PBE predicts that Ti2Ta2NbCo5 (P4/mmm, #123) has a near-Fermi-level density of states (DOS, window half-width ≈ 0.2 eV) of 1.226 states/eV per atom.
PBE predicts that platinum digermanide (PtGe2) (Pnnm, #58) has a near-Fermi-level density of states (DOS, window half-width ≈ 0.2 eV) of 0.363 states/eV per atom.